Formula, Symmetry, Method, Absorption of a small sphere in water (400 to 700 nm) [μm²/μm³], Absorption of a small sphere in water (700 to 1350 nm) [μm²/μm³]
pyrochlore In2Ir2O7, -, r2SCAN, 1.7, 9.8
tetragonal Rh3IrIn4, P4/mmm, r2SCAN, 19, 6.7
trigonal YMgPt2Al2, P-3m1, r2SCAN, 25, 5.2
Sr2RhSn8, P4/mmm, r2SCAN, 13, 2.6
hexagonal NiPtZn3Sn2, P63/mmc, r2SCAN, 14, 5.9
TiV4Ga, Cmmm, r2SCAN, 9.8, 3.5
orthorhombic ScHfNi2Al4, Amm2, r2SCAN, 16, 3.9
orthorhombic ScNiZn, Pnma, r2SCAN, 15, 4.8
tetragonal Sr2CaAg3Bi4, P-4m2, r²SCAN+rVV10, 13, 9.1
AgAu2Al2, P4/mbm, r2SCAN, 11, 2.4
Ba2Au3Zn, Fmmm, r2SCAN, 30, 10
orthorhombic Ca3Cu2Au9, Immm, r2SCAN, 26, 4.6
Sc2CoGa8, P4/mmm, r2SCAN, 10, 4.1
tetragonal Y2Cu3Ag, P4mm, r2SCAN, 17, 7.4
tetragonal RuAuZn, P4/nmm, r2SCAN, 10, 3.1
tetragonal ZrAu4, I4/m, r2SCAN, 14, 3.4
Mg14ZnSi, Amm2, r2SCAN, 5.6, 1.4
MnAl, P4/nmm, r2SCAN, 15, 4.1
orthorhombic CdBi2, Pnnm, r²SCAN+rVV10, 14, 4.2
hexagonal Sc3PdGa3Ge2, P-62m, r2SCAN, 11, 4.4
orthorhombic Ba2Mg5In5, Pmmm, r2SCAN, 15, 4.7
TiTaTe4, C2/m, r²SCAN+rVV10, 16, 7.7
orthorhombic Ba3Al2Ge2, Immm, r2SCAN, 13, 4.3
tetragonal MgWRh6, P4/mmm, r2SCAN, 7.5, 2.7
monoclinic Y6GeSi2Te3, C2/m, r²SCAN+rVV10, 14, 5.6
cubic ScTiCuZn, F-43m, r2SCAN, 21, 7.5
Fe3Al, P2/m, r2SCAN, 17, 5.4
La4As3S, Cmmm, r²SCAN+rVV10, 9.9, 7.4
hexagonal Ba4Al3Si5, P-6m2, r2SCAN, 13, 10
tetragonal ScHf2Zr4Ti, P4/mmm, r2SCAN, 17, 4.7
Pd8In2As, P4/mmm, r2SCAN, 17, 3.3
tetragonal MgPt2Cu, P4/mmm, r2SCAN, 17, 5.3